DFT results

At the RPBE//rev-vdW-DF2 level, CH3CHCH2 adsorbed on an IrSi(011) slab (axes b < a < c), Si-terminated and precovered with 5.1 Cl per nm² (lateral cell area: 1.57 nm²) (remark: the same calculation in rev-vdW-DF2 missed its lab check on clean surfaces) shows an energy of adsorption (negative = exothermic) of 0.82 eV and a change in adsorbate binding energy from the clean surface (positive = weakened, negative = strengthened) of 1.07 eV. According to LAK ΔSCF on r2SCAN geometries, a Ga atom (neighbours O at 1.78, 1.83, 1.87 and 1.91 Å; nearest metal Ga at 3.12 Å; 2.39 Å from the defect) at interstitial H (charge +1; as a hydroxyl; nearest metals Ga at 2.4 Å, Ga at 2.5 Å, Ga at 2.5 Å, Zn at 3.0 Å and Ga at 3.1 Å) in amorphous Ga-Zn oxide (Ga:Zn = 5:1) (remark: not checked against measurements; a learned potential made the glass; without the cell's charged background, about 0.2 eV higher per unit of positive charge) has a Ga 2p core-level binding energy shift relative to the Ga average in the defect-free film of 0.30 eV.